Calculated properties

Formula & Space group & System & Functional & Result \\
\hline
Ta2NbMoB4 & Amm2 & - & r2SCAN & a 6.283 angstrom; unit-cell parameter b 3.254 angstrom; c lattice constant 8.629 angstrom \\
cubic calcium metasilicate perovskite & Pm-3m & Pd(Ca) defect, 1 in 8 & r2SCAN & a 3.575 angstrom; relative change in volume per atom -0.002 % \\